Q: What does PBE0-D3(BJ)/SMD//B3LYP-D4 give for the aqueous oxidation of the Si-Si bond of SiF3-Si(SiH3)2GeH3 (a cluster model of SiGe) by HO2⁻ (3 further explicit waters, etchant at 1 mol/L, multistep oxidation) (remark: this method missed its lab check; no saddle was found, so a constrained structure stands in for it)?
A: The ΔG of TS1 for Si-O bond formation at 25 °C with respect to the separate reactants is 30.5 kJ/mol.

Q: What does ωB97M-V/C-PCM//B3LYP-D4 give for the aqueous-phase peracetic acid oxidation of the Ge-Si bond in a Ge(GeH3)(SiH3)(OH)-SiH3 cluster representing SiGe (multistep oxidation in 1 M etchant with 3 extra explicit solvent waters) (remark: this method missed its lab check; the vibrations don't confirm a saddle)?
A: The ΔG of TS1 for Si-O bond formation at 25 °C with respect to the separate reactants is 81.4 kJ/mol.

Q: What does LC-ωPBE-D3(BJ)/SMD//B3LYP-D4 give for the aqueous oxidation of the Si-Si bond of Si(SiH3)(OH)2-SiH3 (a cluster model of silicon) by H2O2 (6 further explicit waters, etchant at 1 mol/L, multistep oxidation) (remark: this method missed its lab check; in ωB97M-V/SMD it lies below a neighboring minimum, so is no barrier from that side)?
A: The ΔG‡(TS1) vs. separated reactants (Si–O formation + H transfer, 25 °C) is 67.9 kJ/mol.

Task: estimate the PBE0-D3(BJ)/SMD//B3LYP-D4 result for the aqueous cleavage of the Si-O bond of SiF3-OSiH3 (a cluster model of SiO2) by OH⁻ (1 further explicit water, etchant at 1 mol/L, associative path) (remark: this method missed its lab check; no saddle was found, so a constrained structure stands in for it; with so few waters the separated reactants lie too high, so the etchant seems too reactive).
Answer: ΔG‡(TS1) vs. separated reactants (Si–O formation + H transfer, 25 °C) 30.8 kJ/mol

Q: What does PBE0-D3(BJ)/SMD//B3LYP-D4 give for the wet-etch reaction in which aqueous OH⁻ breaks the Ge-Ge bond of germanium modeled as a GeH2(GeH3)-GeH3 cluster (etchant 1 mol dm⁻³, 1 additional explicit solvent water, direct route with no adduct) (remark: this method missed its lab check; no saddle was found, so a constrained structure stands in for it; with so few waters the separated reactants lie too high, so the etchant seems too reactive)?
A: The ΔG(TS1) vs. separated reactants (Ge-O forms, Ge-Ge breaks, 25 °C) is 69.9 kJ/mol.

Q: What does LC-ωPBE-D3(BJ)/SMD//B3LYP-D4 give for aqueous-phase Si–N bond cleavage by H2O in the silicon nitride model cluster SiF3-N(SiH3)2 (6 additional explicit water molecules, pure water, associative mechanism) (remark: this method missed its lab check; the vibrations don't confirm a saddle)?
A: The ΔG of TS1 for Si-O bond formation at 25 °C with respect to the separate reactants is 36.9 kJ/mol.

Q: What does ωB97M-V/C-PCM//B3LYP-D4 give for the aqueous cleavage of the Ge-Si bond of Ge(SiH3)2(OH)-SiH3 (a cluster model of SiGe) by water (helped by NH3) (3 further explicit waters, etchant at 1 mol/L, associative path) (remark: this method missed its lab check; in ωB97M-V/SMD it lies below a neighboring minimum, so is no barrier from that side)?
A: The ΔG‡(TS1) vs. separated reactants (Ge–O formation + H transfer, 25 °C) is 47.2 kJ/mol.

Task: estimate the ωB97M-V/C-PCM//B3LYP-D4 result for aqueous-phase scission of the aluminum–nitrogen bond in Al(OH)2(H2O)-NHAl(OH)2(H2O) (a molecular model for AlN) by the H2PO4⁻ ion (microsolvated by 3 extra waters, 1 mol/L etchant, metal binds the entering ligand first) (remark: this method missed its lab check; includes the metal's uptake of water; the metal may hold too few waters; forms with a further bridge, which can be much lower, were left out).
Answer: ΔG of TS1 for Al-O bond formation at 25 °C with respect to the separate reactants -12.2 kJ/mol

Task: estimate the r²SCAN-D4/SMD//B3LYP-D4 result for the aqueous oxidation of the Si-H bond of SiH2(NH2)-H (a cluster model of hydrogen-rich nitride or polysilazane) by peracetic acid (multistep oxidation in 1 M etchant with 3 extra explicit solvent waters) (remark: this method missed its lab check; no saddle was found, so a constrained structure stands in for it).
Answer: ΔG of TS1 for Si-O bond formation at 25 °C with respect to the separate reactants 31.4 kJ/mol

Task: estimate the PBE0-D3(BJ)/SMD//B3LYP-D4 result for the aqueous cleavage of the Si-N bond of SiF3-NHSiF3 (a cluster model of silicon nitride) by F⁻ (3 further explicit waters, etchant at 1 mol/L, associative path) (remark: this method missed its lab check).
Answer: ΔG of TS1 for Si-F bond formation at 25 °C with respect to the separate reactants 19.3 kJ/mol, G(first intermediate, adduct) − G(separated reactants) at 25 °C -47.4 kJ/mol, ΔG‡(TS2) with respect to the separated reactants for Si–O bond formation at 25 °C -20.9 kJ/mol, ΔG(separated reactants → adduct Int2) at 25 °C -28.2 kJ/mol, free energy of the third transition state (3 hydrogen transfers) relative to the isolated reactants at 25 °C 5.3 kJ/mol and G(INT3, adduct) − G(separated reactants) at 25 °C -39.4 kJ/mol

Task: estimate the r²SCAN-D4/SMD//B3LYP-D4 result for the aqueous oxidation of the Si-H bond of Si(SiH3)2F-H (a cluster model of silicon) by H2O2 with F⁻ (3 further explicit waters, etchant at 1 mol/L, its parts already together, multistep oxidation) (remark: this method missed its lab check; no saddle was found, so a constrained structure stands in for it).
Answer: ΔG‡(TS1) vs. separated reactants (Si–O formation + H transfer, 25 °C) 31.3 kJ/mol

Q: What does ωB97M-V/C-PCM//B3LYP-D4 give for the aqueous cleavage of the Si-O bond of Si(OH)3-OH by H2PO4⁻ (3 further explicit waters, etchant at 1 mol/L, associative path) (remark: this method missed its lab check)?
A: The ΔG of TS1 for Si-O bond formation at 25 °C with respect to the separate reactants is 31.3 kJ/mol, the G(first intermediate, adduct) − G(separated reactants) at 25 °C is 25.4 kJ/mol, the ΔG(separated reactants → TS2) at 25 °C with 2 H transfers in TS2 is 56.7 kJ/mol, the ΔG(separated reactants → adduct Int2) at 25 °C is 52.3 kJ/mol and the G(INT3, adduct) − G(separated reactants) at 25 °C is 43.4 kJ/mol.

Task: estimate the LC-ωPBE-D3(BJ)/SMD//B3LYP-D4 result for In–O bond cleavage in In(OH)2(H2O)-OIn(OH)2(H2O) (a cluster model of In2O3) by NH3 in aqueous solution (microsolvated by 3 extra waters, 1 mol/L etchant, metal binds the entering ligand first) (remark: this method missed its lab check; includes the metal's uptake of water; the metal may hold too few waters; forms with a further bridge, which can be much lower, were left out).
Answer: ΔG of TS1 for In-N bond formation at 25 °C with respect to the separate reactants -13.8 kJ/mol

Q: What does ωB97M-V/C-PCM//B3LYP-D4 give for the aqueous cleavage of the Ga-N bond of Ga(OH)2(H2O)-NHGa(OH)2(H2O) (a cluster model of GaN) by HF2⁻ with NH4⁺ (3 further explicit waters, etchant at 1 mol/L, its parts already together, a path on which the metal first binds the new group) (remark: this method missed its lab check; includes the metal's uptake of water; the metal may hold too few waters; forms with a further bridge, which can be much lower, were left out)?
A: The ΔG of TS1 for Ga-F bond formation at 25 °C with respect to the separate reactants is 0.1 kJ/mol.

Q: What does LC-ωPBE-D3(BJ)/SMD//B3LYP-D4 give for Si-C bond oxidation by H2O2(aq) (low-k organosilicate, cluster model Si(OSiH3)(OH)2-CH3) (multistep oxidation in 1 M etchant with 3 extra explicit solvent waters) (remark: this method missed its lab check; in ωB97M-V/SMD it lies below a neighboring minimum, so is no barrier from that side)?
A: The free energy of activation from the separated reactants to the first transition state at 25 °C (Si–O bond formation with 2 hydrogen transfers) is 97.5 kJ/mol.

Q: What does ωB97M-V/C-PCM//B3LYP-D4 give for the aqueous cleavage of the Si-O bond of Si(OH)3-OTi(OH)3 (a cluster model of a silicate of Ti) by OH⁻ (3 further explicit waters, etchant at 1 mol/L, associative path) (remark: this method missed its lab check; includes the metal's uptake of water; the metal may hold too few waters; forms with a further bridge, which can be much lower, were left out)?
A: The ΔG‡(TS1) vs. separated reactants (Si–O formation + H transfer, 25 °C) is -6.5 kJ/mol.

Task: estimate the r²SCAN-D4/SMD//B3LYP-D4 result for the wet-chemical oxidation of silicon by an aqueous HF/H2O2 mixture as modeled at the Si-Si bond of the SiH(SiH3)F-SiH3 cluster (+3 explicit H2O, [preassociated etchant] = 1 M, stepwise oxidation) (remark: this method missed its lab check; in ωB97M-V/SMD it lies below a neighboring minimum, so is no barrier from that side).
Answer: ΔG‡(TS1) vs. separated reactants (Si–O formation + H transfer, 25 °C) 33.9 kJ/mol

Task: estimate the PBE0-D3(BJ)/SMD//B3LYP-D4 result for the aqueous cleavage of the Ga-N bond of GaCl2(H2O)-NH2 (a cluster model of GaN) by HCl (3 further explicit waters, etchant at 1 mol/L, its parts already together, a path on which the metal first binds the new group) (remark: this method missed its lab check; includes the metal's uptake of water; the metal may hold too few waters).
Answer: ΔG of TS1 for Ga-Cl bond formation at 25 °C with respect to the separate reactants 20.3 kJ/mol and Gibbs free energy ΔG at 25 °C of the second transition state, in which the Ga–N bond breaks and H is transferred, referenced to infinitely separated reactants 31.3 kJ/mol

Q: What does PBE0-D3(BJ)/SMD//B3LYP-D4 give for the aqueous cleavage of the Si-Ge bond of SiH2(GeH3)-GeH3 (a cluster model of SiGe) by F⁻ (no further explicit waters, etchant at 1 mol/L, associative path) (remark: this method missed its lab check; no saddle was found, so a constrained structure stands in for it; with so few waters the separated reactants lie too high, so the etchant seems too reactive)?
A: The ΔG of TS1 for Si-F bond formation at 25 °C with respect to the separate reactants is 23.9 kJ/mol and the ΔG(isolated reactants → transition state 2) for cleavage of the Si–Ge bond at 25 °C is 3.9 kJ/mol.

Task: estimate the ωB97M-V/SMD//B3LYP-D4 result for the aqueous cleavage of the Si-Ge bond of SiF3-Ge(SiH3)3 (a cluster model of SiGe) by OH⁻ (3 further explicit waters, etchant at 1 mol/L, associative path) (remark: this method missed its lab check; no saddle was found, so a constrained structure stands in for it).
Answer: ΔG‡(TS1) vs. separated reactants (Si–O formation + H transfer, 25 °C) 33.6 kJ/mol

Task: estimate the LC-ωPBE-D3(BJ)/SMD//B3LYP-D4 result for the Si–O bond-breaking reaction in NH3-assisted aqueous hydrolysis of a low-k organosilicate, modeled by the Si(CH3)2(OH)-OSiH3 cluster (3 extra explicit H2O, [etchant] = 1 M, associative pathway) (remark: this method missed its lab check; in ωB97M-V/SMD it lies below a neighboring minimum, so is no barrier from that side).
Answer: ΔG‡(TS1) vs. separated reactants (Si–O formation + H transfer, 25 °C) 78.9 kJ/mol